[PBEsol] Ru on the Ni site at the (011) twin boundary in MnP-type NiSi, solute coverage of 1.51 nm⁻² (remark: not checked against measurements): segregation energy at the most favorable site relative to the corresponding bulk NiSi site, negative if segregating = -0.08 eV